{"compound": "O monovacancy near the interface of SnO(001) capped with amorphous Al2O3", "system": "d = 4.9 Å from interface 2 into a-Al2O3, local coordination 3 × Al", "method": "TASK", "remark": "one site in one model; one charge is only metastable; a lower structure may be missing; the same calculation in HSE06 missed its lab check", "defect transition level (+2/0) above EV of SnO [eV]": -0.15}